Relaxed structures from a DFT study of Cu at the Σ5 (210)[001] symmetric tilt grain boundary in bcc W

They can include metastable forms and reference structures, such as a clean host or a free molecule. Learned potentials proposed many of the starting structures, and made any amorphous part.

A slab (CuW146), relaxed in r2SCAN with the first 21 atoms held:
147
Lattice="12.676 0 0 0 7.0861 0 0 0 38.6" pbc="T T F"
W 5.509 6.376 17.733
W 2.324 6.441 17.822
W 8.72 6.402 17.778
W 11.882 6.481 17.849
W 0.792 4.147 18.247
W 3.969 4.187 18.225
W 7.107 4.219 18.223
W 10.26 4.182 18.231
W 5.672 1.766 18.973
W 8.247 1.747 19.135
W 3.168 1.678 19.284
W 10.762 1.746 19.426
W 0.662 1.762 19.589
W 5.533 4.149 20.318
W 2.357 4.187 20.337
W 8.745 4.184 20.334
W 11.898 4.22 20.34
W 4.002 6.439 20.74
W 7.122 6.482 20.714
W 0.82 6.38 20.831
W 10.286 6.406 20.784
W 2.393 4.864 6.501
W 11.911 4.9 6.497
Cu 5.458 4.912 6.612
W 3.884 2.839 7.107
W 7.082 2.794 7.144
W 0.785 2.872 7.093
W 10.346 2.886 7.127
W 2.333 0.747 7.748
W 5.538 0.753 7.71
W 8.705 0.789 7.747
W 11.847 0.76 7.736
W 0.76 5.673 8.382
W 3.893 5.704 8.419
W 7.158 5.739 8.408
W 10.272 5.69 8.377
W 5.525 3.557 9.105
W 8.691 3.577 9.097
W 2.352 3.539 9.168
W 11.862 3.544 9.158
W 0.766 1.404 9.836
W 3.947 1.417 9.822
W 7.112 1.422 9.826
W 10.27 1.421 9.832
W 5.534 6.379 10.513
W 8.695 6.382 10.53
W 11.852 6.379 10.546
W 2.349 6.381 10.57
W 3.944 4.266 11.249
W 7.111 4.263 11.238
W 0.767 4.27 11.272
W 10.271 4.267 11.254
W 5.523 2.136 11.938
W 8.696 2.141 11.945
W 2.349 2.135 11.969
W 11.862 2.135 11.971
W 7.11 0.009 12.643
W 0.764 0.017 12.691
W 3.93 0.012 12.656
W 10.284 0.014 12.67
W 2.349 4.98 13.399
W 5.522 4.985 13.369
W 8.695 4.985 13.381
W 11.862 4.984 13.402
W 3.937 2.854 14.046
W 7.109 2.857 14.028
W 0.767 2.857 14.089
W 10.278 2.857 14.067
W 2.342 0.712 14.799
W 5.521 0.71 14.758
W 8.702 0.713 14.773
W 11.863 0.717 14.818
W 3.938 5.697 15.516
W 7.11 5.694 15.502
W 10.28 5.707 15.538
W 0.767 5.716 15.57
W 5.537 3.548 16.149
W 2.37 3.558 16.177
W 8.675 3.559 16.162
W 11.853 3.56 16.184
W 3.956 1.41 16.802
W 7.11 1.399 16.758
W 10.229 1.43 16.883
W 0.779 1.455 16.979
W 5.547 1.456 21.583
W 8.775 1.431 21.677
W 2.373 1.413 21.764
W 11.896 1.402 21.804
W 0.793 3.549 22.413
W 3.957 3.562 22.391
W 7.148 3.559 22.375
W 10.329 3.562 22.403
W 2.391 5.701 23.046
W 5.56 5.718 22.993
W 8.724 5.709 23.025
W 11.895 5.696 23.059
W 7.14 0.719 23.748
W 0.807 0.714 23.808
W 3.986 0.715 23.765
W 10.302 0.713 23.786
W 2.392 2.859 24.519
W 5.559 2.858 24.475
W 8.725 2.857 24.493
W 11.895 2.861 24.534
W 0.806 4.987 25.188
W 3.978 4.986 25.174
W 7.14 4.979 25.154
W 10.308 4.988 25.184
W 2.397 0.015 25.909
W 5.563 0.017 25.876
W 8.717 0.016 25.89
W 11.894 0.015 25.918
W 0.806 2.143 26.627
W 3.979 2.134 26.605
W 7.14 2.139 26.594
W 10.305 2.134 26.611
W 2.387 4.269 27.313
W 5.557 4.267 27.294
W 8.725 4.268 27.3
W 11.9 4.269 27.32
W 0.805 6.382 28.035
W 3.965 6.381 28.031
W 7.14 6.379 27.98
W 10.319 6.382 28.038
W 2.384 1.428 28.742
W 5.556 1.405 28.737
W 8.726 1.405 28.741
W 11.902 1.429 28.747
W 3.974 3.548 29.416
W 7.141 3.538 29.397
W 10.31 3.547 29.42
W 0.805 3.592 29.459
W 2.375 5.712 30.174
W 5.562 5.679 30.166
W 8.722 5.679 30.168
W 11.91 5.712 30.177
W 7.143 0.739 30.817
W 0.803 0.818 30.815
W 3.944 0.764 30.846
W 10.339 0.764 30.853
W 2.448 2.902 31.449
W 5.578 2.867 31.483
W 8.705 2.868 31.486
W 11.838 2.902 31.451
W 7.14 4.795 32.107
W 4.056 4.936 32.059
W 10.23 4.936 32.061
